DFT results

Calculations on the 180° polarization domain wall on the (010) plane of orthorhombic HfO₂ (space group No. 29, Pca2_1) (with the tetragonal pattern reversed and the polar layers in register, which is locally Pbca, strained across the polar axis by 0% along a and -3% along b) with r2SCAN+rVV10 yield a mean Hf bond length in the bulk-like region of a domain of 2.131 Å, a mean bond length of Hf at the wall of 2.130 Å and a mean Hf bond length at the transition state for domain-wall motion of 2.119 Å.
With r2SCAN+rVV10, we obtain for the 180° polarization domain wall on the (010) plane of orthorhombic Hf₀.₅Zr₀.₅O₂ (space group No. 29, Pca2_1) (with the tetragonal pattern kept and the polar layers in register, cations ordered in planes that alternate along c, at -2% biaxial strain across the polar axis) a mean Hf bond length in the bulk-like region of a domain of 2.126 Å, a mean Zr bond length in the bulk-like region of a domain of 2.142 Å, a mean bond length of Hf at the wall of 2.205 Å, a mean bond length of Zr at the wall of 2.215 Å, a mean Hf bond length at the transition state for domain-wall motion of 2.164 Å and a mean Zr bond length at the transition state for domain-wall motion of 2.178 Å.
Calculations on the 180° polarization domain wall on the (010) plane of orthorhombic Zr₀.₇₅Hf₀.₂₅O₂ (space group No. 29, Pca2_1) (with the tetragonal pattern reversed and the polar layers in register, which is locally Pbca, cations ordered with one Hf in each 12-atom cell) with r2SCAN+rVV10 yield a mean Hf bond length in the bulk-like region of a domain of 2.144 Å, a mean Zr bond length in the bulk-like region of a domain of 2.160 Å, a mean bond length of Hf at the wall of 2.143 Å, a mean bond length of Zr at the wall of 2.158 Å, a mean Hf bond length at the transition state for domain-wall motion of 2.129 Å and a mean Zr bond length at the transition state for domain-wall motion of 2.150 Å.
With r2SCAN+rVV10, we obtain for the 180° polarization domain wall on the (010) plane of orthorhombic Hf₀.₈₅₇La₀.₀₇₁Ta₀.₀₇₁O₂ (space group No. 29, Pca2_1) (wall type with switched tetragonal distortion and zero relative shift of the polar layers, equivalent locally to Pbca, one random distribution of the cations, 168 sites in the model) a mean Hf bond length in the bulk-like region of a domain of 2.151 Å, a mean La bond length in the bulk-like region of a domain of 2.422 Å, a mean Ta bond length in the bulk-like region of a domain of 2.074 Å and a mean bond length of Hf at the wall of 2.149 Å.